Simulation summary

crystal & symmetry & functional & remark & result \\
\hline
HfSeS & P2/m & r2SCAN+rVV10 & - & calculated band-gap energy 0.85 eV \\
Na$_4$ZnSb$_2$ & R$\bar{3}$m & HSE06 & - & calculated band-gap energy 1.32 eV \\
TiNi$_2$Si$_2$ & I4/mmm & HISS & without LO-TO splitting & highest-frequency Γ mode without LO–TO splitting 574 cm-1 \\
NbIrTiAl & F$\bar{4}$3m & HSE06 & not the ground state & elastic stiffness constant C$_{44}$ 117.2 GPa; maximum atom-resolved spin moment 1.794 μB; isotropic Poisson ratio (VRH) 0.279; polycrystalline longitudinal elastic wave velocity v$_l$ 5.885 km s⁻¹; speed of sound (shear waves, polycrystal) 3.260 km s⁻¹; elastic-constant Debye temperature T$_D$ 432.8 K \\